DFT results

BiSb3S6 (P2_1/m, No. 11) was studied in r2SCAN+rVV10, where its density equals 5.10 g/cm3, its formation energy ΔEcp relative to the most competing phases equals 22 meV/atom and its cohesive energy equals 3.27 eV atom⁻¹.